- BeCu$_2$SiSe$_4$ (space group I-42m): DFT (r2SCAN) electron effective mass 0.37 mₑ
- thallium silver rhodium fluoride Tl$_2$AgRhF$_6$ (space group Fm-3m): DFT (r2SCAN) electron effective mass 0.62 mₑ
- B1 manganese monoxide: r2SCAN+U electron effective mass 0.32 mₑ
- C13H13NO5 (space group Pc): r2SCAN+rVV10 electron effective mass 8.60 mₑ
- C$_2$H$_4$NaO$_6$P (space group P2/c): r2SCAN+rVV10 electron effective mass 5.40 mₑ
- C6H18ClN3O7S (space group P31c): r2SCAN+rVV10 electron effective mass 0.54 mₑ
- lithium silver palladium chloride LiAg$_2$PdCl$_6$ (space group P1): DFT (r2SCAN) electron effective mass 3.20 mₑ
- calcium aluminum selenide CaAl$_2$Se$_4$ (space group Cccm): r2SCAN+rVV10 electron effective mass 0.52 mₑ
- RhSbS$_4$ (space group C2/m): r2SCAN+rVV10 electron effective mass 2.50 mₑ
- Cs$_2$Ge$_2$Se$_5$ (space group C2/c): r2SCAN+rVV10 electron effective mass 0.52 mₑ
- Rb2LiPCl6 (space group Fm-3m): r2SCAN+rVV10 electron effective mass 0.67 mₑ
- NbCs$_2$SeS$_2$ (space group C2/m): r2SCAN+rVV10 electron effective mass 1.70 mₑ
- Sc6MoO12 (space group R-3): DFT (r2SCAN) electron effective mass 7.00 mₑ
- cesium scandium sulfide CsScS$_2$ (space group R-3m): r2SCAN+rVV10 electron effective mass 0.55 mₑ
- lithium actinium cobalt oxide LiAc$_2$CoO$_6$ (space group I4/mmm): r2SCAN+U electron effective mass 3.50 mₑ
- strontium zinc arsenide Sr$_2$Zn$_2$As$_3$ (space group C2/m): DFT (r2SCAN) electron effective mass 0.28 mₑ
- zinc difluoride (space group Pa-3): DFT (r2SCAN) electron effective mass 0.43 mₑ
- NaCa2InCl8 (space group P2/m): r2SCAN+rVV10 electron effective mass 1.20 mₑ
- NaFeSe$_2$O$_8$ (space group C2/m): r2SCAN+U electron effective mass 9.50 mₑ
- yttrium scandium iridium oxide YScIrO$_6$ (space group P-31c): DFT (r2SCAN) electron effective mass 1.40 mₑ
- lithium protactinium selenide Li$_4$PaSe$_4$ (space group C2/m): DFT (r2SCAN) electron effective mass 8.60 mₑ
- C24H22O12P4Rb2 (space group P-1): r2SCAN+rVV10 electron effective mass 9.40 mₑ
- diphosphorus trisulfide (space group P2$_1$/c): r2SCAN+rVV10 electron effective mass 1.80 mₑ
- Ca8N4Se (space group F-43m): DFT (r2SCAN) electron effective mass 1.70 mₑ
- HgZnCr2O8 (space group P-3m1): DFT (r2SCAN) electron effective mass 4.00 mₑ
- ordered Cd$_{0.5}$Zn$_{0.5}$S (space group I-42d): DFT (r2SCAN) electron effective mass 0.18 mₑ
- MnCr2TaO8 (space group Cmmm): r2SCAN+U electron effective mass 2.70 mₑ
- CdO (space group P3m1): DFT (r2SCAN) electron effective mass 0.06 mₑ; vs lab value: CdO (Fm-3m): electron mass 0.14 m_e
- calcium rhodium oxide CaRh$_2$O$_6$ (space group P-31m): DFT (r2SCAN) electron effective mass 3.20 mₑ
- Cs3RhO3 (space group Cmcm): r2SCAN+rVV10 electron effective mass 2.40 mₑ
- CrTi2O5 (space group P-1): r2SCAN+U electron effective mass 4.10 mₑ
- C$_3$H$_5$N$_3$O$_8$ (space group Cmc2$_1$): r2SCAN+rVV10 electron effective mass 11.00 mₑ